r²SCAN+U gives U4CeO10 (space group R-3m, No. 166) a volume of 13.7 Å³ per atom. DFT (r2SCAN) gives Pu2CoCsS4 (space group Cmcm, No. 63) a shortest Co–S distance of 2.32 angstrom, a shortest Pu–S distance of 2.77 angstrom and a shortest Cs–S distance of 3.41 angstrom.